DFT results

## the reaction Ti(NH2)F3* + H* → Ti(NH2)F2* + HF* on N/Ti-terminated TiN(100)
rev-vdW-DF2 results
remark: freeing the products takes more than this barrier; a reactant or product has no intact minimum
d_TS(Ti-F), breaking bond: 4.37 Å
F-H bond length in the transition state (forming bond): 0.99 Å
rigid-slab imaginary frequency at the first-order saddle point, given as a positive number: 45 cm^-1
transition-state net Bader charge of the adsorbate: -0.33 e
zero-point energy contribution to the forward activation barrier: 0.06 eV

## reaction TiF4* + SiCl3* → TiF3* + SiCl3F* on Si-terminated C49-TiSi2(021) (axes a < c < b)
rev-vdW-DF2 results
remark: the saddle is only one stage's, and another may be higher; DFT didn't follow the whole path
d_TS(Ti-F), breaking bond: 1.97 Å
F-Si bond length in the transition state (forming bond): 2.17 Å
rigid-slab imaginary frequency at the first-order saddle point, given as a positive number: 110 cm^-1
transition-state net Bader charge of the adsorbate: -0.58 e
zero-point energy contribution to the forward activation barrier: -0.02 eV